First-principles data

| Crystal | Symmetry | System | Theory | Remark | Result |
|---|---|---|---|---|---|
| Rb2LiTcO4 | I-4, No. 82 | - | HSE06 hybrid DFT | - | volume 16.9 Å³ per atom |
| ZrPt3S3Se5 | Pm, No. 6 | - | HSE06+D3(BJ) | - | electron effective mass 0.40 electron masses |
| LuTeF | R-3m, No. 166 | - | DFT (PBEsol) | - | formation energy -2.42 eV per atom |
| La2ZrScGe2 | Immm, No. 71 | at 2 GPa | PET-OMAD-S (machine-learned potential) | - | volume 23.9 Å³ per atom |
| Zr3Co6AlIn2 | Immm, No. 71 | - | PET-OMat-S (machine-learned potential) | - | formation energy -0.36 eV per atom |
| infinite-layer CaCuO2 | - | +0.75% uniaxial strain along [110] | rMS-RPBEl | - | volume 12.3 Å³ per atom |
| TaNb2V2 | Cmcm | - | N12 | doubtful: it relaxed to a cell whose proportions differ from the given one's by over 8% | density of states within about 0.4 eV of the Fermi level 1.458 states/eV per atom |
| InBP2 | R3m, No. 160 | - | r2SCAN meta-GGA | - | lattice constant a 3.671 Å; lattice constant c 18.81 Å; density 4.255 g/cm³; mean distance to the nearest neighbour 2.129 Å; shortest distance from P to its first shell of neighbours 1.938 Å; longest distance from P to its first shell of neighbours 2.205 Å |
| Cu2GaSi | P4/mmm, No. 123 | on the lattice of Ni2GaSi | WC | doubtful | mean Fermi velocity 8.754 10⁵ m/s |
| PtAuAg2 | P4mm, No. 99 | - | HSE06 hybrid DFT | doubtful: it includes the strain energy of another functional's geometry | formation energy -0.02 eV per atom |
| VCrW | I4mm, No. 107 | - | DFT (PBEsol) | without LO-TO splitting | highest zone-center phonon 340 cm⁻¹ |
| Y4AsP2Te | Cmmm | - | DFT-LDA | - | calculated band gap 0.00 eV |
| Mg2CdZnO4 | P-4m2, No. 115 | - | DFT (PBEsol) | - | volume 12.8 Å³ per atom |
| NaAg3HfS4 | P-43m | +2.25% shear strain between [001] and [110] | r2SCAN meta-GGA | - | energy relative to the unstrained cell 0.355 meV/atom; shear stress 0.200 GPa |
| CsRbAu2O4 | Amm2 | - | DFT-LDA | doubtful: it includes the strain energy of another functional's geometry | formation energy -1.05 eV per atom |
| CaSnSeO6 | P312, No. 149 | - | DD-RSH-CAM | - | calculated band gap 6.25 eV |
| Mg6Ga3Si2Ge | C2, No. 5 | - | r2SCAN meta-GGA | - | longitudinal speed of sound in a polycrystal 5.740 km/s; transverse speed of sound in a polycrystal 3.364 km/s; elastic Debye temperature 413.7 K |
| Mg2AsP7 | P1, No. 1 | +1% biaxial strain in the (001) plane | DFT (PBEsol) | without LO-TO splitting | highest zone-center phonon 467 cm⁻¹ |
| Pb2ZnSe2Te | P-3m1, No. 164 | on the lattice of Pb2CdSe2Te | DFT (PBEsol) | without LO-TO splitting | highest zone-center phonon 137 cm⁻¹ |
| Sr2H4SeS3 | Cm, No. 8 | -1% uniaxial strain along [001] | PET-OMat-S+D3(BJ) (machine-learned potential) | without LO-TO splitting | highest zone-center phonon 2612 cm⁻¹ |
| CaHSCl | P6_3mc, No. 186 | - | DFT (PBEsol) | - | volume 23.4 Å³ per atom |
| Ta4NiIr7 | C2/m, No. 12 | -1% biaxial strain in the (001) plane | DFT (PBEsol) | - | density of states within about 0.4 eV of the Fermi level 0.572 states/eV per atom; energy relative to the unstrained cell 4.735 meV/atom; mean in-plane stress, positive in tension -5.293 GPa |
| BaScNi2Si2 | P4mm, No. 99 | - | vdW-DF3-opt2 | - | volume 19.8 Å³ per atom |
| WMo2VC4 | Pmm2 | - | DFT (PBEsol) | without LO-TO splitting | highest zone-center phonon 754 cm⁻¹ |